Calculated properties

| Formula | Space group | System | Functional | Remark | Result |
|---|---|---|---|---|---|
| SiC | F-43m | Mg on Si's site at the C core of the 30° Shockley partial, Burgers vector 1/6⟨112⟩, line along ⟨110⟩, glide plane (111), core structure: glide set, with its core atoms paired along the line, one defect per 12.3 Å of line | r2SCAN | not checked against measurements | (0/-1) transition level above the bulk valence band maximum for the defect at the dislocation core 0.68 eV; (-1/-2) transition level above the bulk valence band maximum for the defect at the dislocation core 1.49 eV; bulk defect level (+1/0) above E_v 0.21 eV; bulk defect level (0/-1) above E_v 0.53 eV; bulk defect level (-1/-2) above E_v 1.00 eV |
| gas-phase dissociation SePhCl → SePh + Cl | - | - | PBE0-D3(BJ)//ωB97X-D3(BJ) | not checked against measurements | 0 K bond dissociation energy 2.50 eV |
| the reaction Ir(EtCp)(chd)* → Ir(chd)* + (EtCp)* on Ir(111) precovered with 5.6 CO per nm² | - | 1.61 nm² cell, chd: 1,3-cyclohexadiene | harmonic transition-state theory on RPBE//rev-vdW-DF2 | any barrier to entering the layer is left out; DFT didn't follow the whole path; the saddle is mainly another motion than the bond's breaking; may be too fast, as any rise to the separated fragments isn't counted | log10 of the reactive uptake coefficient at 300 °C, excluding site blocking by the layer -31.7 |
| hydroxylated m-HfO2(001) (7.6 bridging OH nm⁻²) | - | reaction O-H* + SiH3(NiPr2) → O-SiH3* + HNiPr2 (first ligand exchange), 1.06 nm² supercell | r2SCAN+rVV10 | not checked against measurements | initial-state adsorption energy ΔE_ads (negative if energetically favourable) -1.10 eV; net energy change from isolated reactants to isolated products at the most favorable site examined -0.94 eV |
| pristine Co(0001) | - | ordered monolayer of the carboxylic acid C13H23F3O2 (R-COOH → RCOO* + ½ H2, R = 12,12,12-trifluorododecyl) | rev-vdW-DF2 | not checked against measurements; a small difference, which magnifies errors | energy change per molecule added on taking the packing density from 3.17 to 3.81 per nm² (negative if energy is released) -1.9 eV; energy change per molecule added on taking the packing density from 3.81 to 4.76 per nm² (negative if energy is released) -2.0 eV |
| reaction AlH2(dmap)* → AlH2* + dmap* on Al/Cu-terminated θ-CuAl2(101) | - | dmap: 1-dimethylamino-2-propoxide | r2SCAN+rVV10//rev-vdW-DF2 | the same calculation in rev-vdW-DF2 missed its lab check; a bond is so stretched that an adsorbate may be little more than its pieces; the barrier may be far too high, as the path may not begin at the reactant's lowest pose; DFT didn't follow the whole path | energy barrier for the surface reaction from the adsorbed initial state 1.20 eV |
| InAl3As4 | P-43m, no. 215 | In-site Re (ReIn), chemically ordered alloy | r2SCAN with HSE06 band edges | a further charge may be stable | highest stable defect charge state 2 e; lowest stable defect charge state -1 e |
| gaseous SnCl3(NiPr2) | - | name: trichloro(diisopropylamido)tin | binary-encounter-Bethe (BEB) theory on G0W0 levels//ωB97X-D3(BJ) | not checked against measurements | electron kinetic energy at the ionisation cross-section peak (E_peak) 71 eV |
| bare Pt(111) | - | ordered monolayer of the phosphonic acid C2H7O3P (R-PO(OH)2 → RPO3H* + ½ H2, R = ethyl) | rev-vdW-DF2 | not checked against measurements; a small difference, which magnifies errors; at one density or more, includes a rearrangement of the surface | energy change per molecule added on taking the packing density from 4.28 to 5.00 per nm² (negative if energy is released) -0.7 eV |
| H at an interstitial site near the interface between (001)-oriented silicon and its SiO2 overlayer in model 2 | - | interface 1, 1.1 Å deep in Si, 2 bonded Si neighbours when charged +1, 1 when charged -1 | TASK | one site in one model; a metastable level in HSE06; includes a wider rearrangement of the stack; its depth differs with its charge; the same calculation in HSE06 missed its lab check | energy of the 0/-1 charge transition level above the valence-band maximum of silicon 0.61 eV |
| aqueous etch step in which HF2⁻ breaks the Si-O bond of the Sn-silicate cluster SiF3-OSn(OH)3 | - | 3 additional explicit waters, etchant concentration 1 mol/L, associative mechanism, alternative to the lowest-energy path located | PBE0-D3(BJ)/SMD//B3LYP-D4 | this method missed its lab check; the metal has fewer neighbors than in many solids, so may react far more easily than its film; the metal may hold too few waters; forms with a further bridge, which can be much lower, were left out | overall free-energy barrier ΔG‡ (25 °C, largest climb from the reactants or any earlier minimum) 41.3 kJ/mol |
| bare Al(111) | - | ordered monolayer of the phosphonic acid C18H39O3P (R-PO(OH)2 → RPO3* + H2, R = octadecyl), 3.63 molecules per nm², 1 per cell | rev-vdW-DF2 | this kind of calculation missed its lab check; such tilts were far too large | tilt angle of the tails relative to the surface normal 49 deg |
| amorphous multicomponent oxide with In, Ga and Zn cations in a mole ratio of 1:4:1 | - | Ga atom (bonded to 4 O; 3.78 Å from the defect) at an O vacancy holding one H (charge -1; as H on metal; the missing O was bonded to 1 In, 2 Ga and 1 Zn; nearest metals Zn at 2.1 Å, In at 2.2 Å, Ga at 2.2 Å, Ga at 2.8 Å and Zn at 3.1 Å) | LAK on r2SCAN geometries | such values missed their lab check; a learned potential made the glass; it may ionize in a larger cell; metals trap two of the electrons, and in HSE06 such forms are almost never as stable as charge +1 | C_Q (e²qQ/h) of ⁷¹Ga -5.0 MHz |
| zirconium silicate | I41/amd, no. 141 | Si-site Al (AlSi), charge state +1, total spin 1, approximate point group C2 | DD-PBE0 on HSE06 geometries | a lower, rearranged state exists | integrated spin density summed over all Al sites -0.01 electrons; integrated spin density summed over all O sites 2.05 electrons; integrated spin density summed over all Si sites -0.01 electrons; integrated spin density summed over all Zr sites -0.04 electrons |
| vanadium aluminum carbide | P63/mmc, no. 194 | C-site Sb (Sb_C) | RPBE on r2SCAN geometries | not checked against measurements | Sb impurity formation energy, referenced to bulk Sb and diamond 8.16 eV |
| gaseous MnCp(CO)(NCMe)⁻ | - | rearranged, anion of: (acetonitrile)(carbonyl)(cyclopentadienyl)manganese | ωB97M-V//ωB97X-D3(BJ) | a ground state's spin is unsure; spin-contaminated | spin multiplicity of the lowest electronic state 4 |
| (100) slab in vacuum with 8 cation layers cleaved from bulk rock-salt AlN (space group Fm-3m) | - | 2×2 lateral supercell (A = 32 Å²), top and bottom surfaces each carrying 2 H2O | PBEsol on r2SCAN+rVV10 geometries | the same calculation in r2SCAN+rVV10 missed its lab check; it may have no barrier to the lower form; only metastable | γ_surf (mean of both faces, relative to the crystal and free H2O at 0 K) -0.41 J/m^2; total-energy change on adsorption per H2O added to the pristine slab (negative if stabilizing) -1.948 eV |
| diamond cubic silicon | - | Sn-Ni pair (Sn_Si–Ni_i), charge +1, spin 1/2, about Cs symmetry, nucleus: Ni with 5 Si at 2.26 to 2.38 Å and 1 Sn at 2.52 Å, part of the defect and with the most spin | DD-PBE0 on HSE06 geometries | not checked against measurements; sensitive to the k-mesh | eQV_zz/h for ⁶¹Ni -2.89 MHz |
| near-interface Ge dangling bond with three Ge back-bonds at GeO2/Ge(001) | - | 0.9 Å into the Ge from interface 1, total charge 0, reaction: Ge-H + HCl → Ge-Cl + H2 | r2SCAN+rVV10 + transition-state theory with a kT/h prefactor | one path at one site in one model; not checked against measurements | log10(k_f/s⁻¹) with zero-point energy correction at 125 °C -7.3; log10(k_f/s⁻¹) with zero-point energy correction at 400 °C 1.2; log10 of the backward rate constant in s⁻¹, including ZPE correction, at 125 °C 0.5; log10 of the backward rate constant in s⁻¹, including ZPE correction, at 400 °C 5.8 |
| amorphous multicomponent oxide with In, Ga and Zn cations in a mole ratio of 10:1:1 | - | O atom (bonded to 3 In and 1 Zn at 1.98 to 2.25 Å), pristine, quenched model 5 | r2SCAN with semicore states | such values missed their lab check; a learned potential made the glass | ¹⁷O quadrupole coupling constant (C_Q) -2.61 MHz |
| clean ZrN(100) surface after uptake of 14.3 O atoms/nm² | - | reaction 1/2 O2(g) → O(surface), 0.84 nm² surface cell | RPBE//r2SCAN+rVV10 | not checked against measurements; a rebuilt layer, which a real surface needn't reach; the slab may be too thin | integral reaction energy at this coverage, averaged from zero coverage -3.23 eV; mean ΔE_rxn from 9.5 nm⁻² up to this coverage -2.53 eV |
| zinc blende AlN with Mg on 8.33% of the cation sites and Sn on 8.33% of the cation sites | - | stress-free, one quasi-random Al40Mg4Sn4N48 cell | PBEsol | not checked against measurements | a-axis lattice constant 4.447 Å |
| zinc-blende BP | F-43m | interstitial Pt | DD-RSH-CAM | a lower state may be missing; a further charge may be stable; a charge may not be stable; this method missed its lab check | highest stable defect charge state 2 e |
| gas-phase formation of Mo(OH)3Cl2 and HCl from Mo(OH)2Cl3 and H2O by protonolysis | - | - | CCSD(T)//ωB97X-D3(BJ) | the same calculation in ωB97M-V missed its lab check on transition metals' reaction enthalpies | ΔH_r(T = 298 K) 7.6 kJ/mol |